DFT results

Ni21Ga2B6 (Fm-3m)
functional: r²SCAN
formation energy: -0.29 eV/atom

VBi$_{3}$Y$_{12}$O$_{28}$ (C2/m, no. 12), spin polarization neglected
functional: r2SCANh
theoretical band gap: 2.72 eV

TiPb$_{3}$O$_{6}$ (C2/m, no. 12)
functional: r2SCAN+rVV10
shear modulus: 55 GPa
Young's modulus: 147 GPa

NiCaO$_{2}$ (R-3m, no. 166), neutral vacant O site
functional: r2SCAN+U
change of the net moment by a vacancy: 0.00 μB